Simulation summary

| formula | system | method | remark | total electron-impact ionization cross section at 8 eV [Å²] | total electron-impact ionization cross section at 10 eV [Å²] | total electron-impact ionization cross section at 12 eV [Å²] | total electron-impact ionization cross section at 15 eV [Å²] | total electron-impact ionization cross section at 20 eV [Å²] | total electron-impact ionization cross section at 30 eV [Å²] |
|---|---|---|---|---|---|---|---|---|---|
| gaseous BaBr | name: barium monobromide | binary-encounter-Bethe (BEB) theory on Hartree-Fock orbitals with an ωB97M-V threshold | not checked against measurements; too low, as an outer core shell is left out | 3.18 | 4.31 | 5.94 | 7.90 | 9.81 | 11.2 |
| gaseous Pt(MeCp)Me2 | name: dimethyl(methylcyclopentadienyl)platinum | binary-encounter-Bethe (BEB) theory on Hartree-Fock orbitals with an ωB97M-V threshold | not checked against measurements; Hartree-Fock's electronic state may differ from DFT's | 0.134 | 0.642 | 1.69 | 3.90 | 9.20 | 17.0 |
| gaseous W(CO)2 | name: dicarbonyltungsten | binary-encounter-Bethe (BEB) theory on Hartree-Fock orbitals with an ωB97M-V threshold | not checked against measurements; Hartree-Fock's electronic state may differ from DFT's | 0.0715 | 0.787 | 1.80 | 3.06 | 5.17 | 8.41 |
| gaseous HfH | name: hafnium monohydride | binary-encounter-Bethe (BEB) theory on Hartree-Fock orbitals with an ωB97M-V threshold | not checked against measurements; its ionization threshold is unsure; Hartree-Fock's electronic state may differ from DFT's | 0.451 | 1.59 | 2.61 | 4.05 | 5.57 | 6.83 |
| gaseous NbCl | name: niobium monochloride | binary-encounter-Bethe (BEB) theory on Hartree-Fock orbitals with an ωB97M-V threshold | not checked against measurements; Hartree-Fock's electronic state may differ from DFT's | 0.155 | 0.688 | 1.44 | 3.09 | 5.31 | 7.65 |
| gaseous ZrH2F | name: fluorodihydridozirconium | binary-encounter-Bethe (BEB) theory on Hartree-Fock orbitals with an ωB97M-V threshold | not checked against measurements; Hartree-Fock's electronic state may differ from DFT's | 0.0226 | 0.281 | 0.638 | 1.67 | 3.11 | 4.95 |
| gaseous SiMe2(NiPr2) | name: (diisopropylamido)dimethylsilicon | binary-encounter-Bethe (BEB) theory on Hartree-Fock orbitals with an ωB97M-V threshold | not checked against measurements | 0.459 | 0.924 | 1.52 | 3.49 | 9.45 | 18.3 |
| gaseous Fe(acac)2 | name: bis(acetylacetonato)iron | binary-encounter-Bethe (BEB) theory on Hartree-Fock orbitals with an ωB97M-V threshold | not checked against measurements; Hartree-Fock's electronic state may differ from DFT's | 0.362 | 1.37 | 2.38 | 4.33 | 9.89 | 19.2 |